DFT results

At the HSE06 hybrid DFT level, the O vacancy in monoclinic hafnium oxide (P2_1/c, no. 14) (charge +1, spin 1/2, on the O site with 3 Hf at a mean 2.08 Å, about C1 symmetry, nucleus: O with 4 Hf at 2.11 to 2.31 Å, 4.41 Å from the atom with the most spin) shows a l = 1 component of the spin population in the atom's PAW sphere of 0.016 electrons. According to HSE06 hybrid DFT, a defect pair of the O vacancy and a Mg substitutional on Si in low quartz (silica) (charge -1, spin 1/2, about C1 symmetry, nucleus: O with 1 Si at 1.56 Å and 1 Mg at 1.84 Å, 3.38 Å from the atom with the most spin) has a l = 1 component of the spin population in the atom's PAW sphere of 0.014 electrons.